First-principles data

formula & symmetry & functional & remark & result \\
\hline
Ti₂HfN₃ & Immm & DFT-r2SCAN & - & ΔE_f -1.91 eV atom⁻¹ \\
Lu2MnZrO6 & P21/c & r²SCAN+U & - & calculated minimum vertical gap between the valence and conduction bands 3.28 eV; calculated band gap with SOC 3.26 eV \\
BaCuO₄ & P1̄ & r²SCAN+U & - & theoretical density 4.89 g/cm^3; decomposition energy (negative if stable) 54 meV atom⁻¹ \\
BiSn₄Sr₃ & I4/mcm & r²SCAN+rVV10 & with most of the surface rearranged & degree of elongation of the equilibrium particle shape 1; flatness of the minimum-surface-energy crystal shape 1; mean specific surface energy of the Wulff polyhedron 0.64 J m⁻²; 5 nm particle formation energy -0.566 eV atom⁻¹; sphericity of the Wulff shape 0.95; proportion of the equilibrium crystal habit covered by {001} faces 21.5 % \\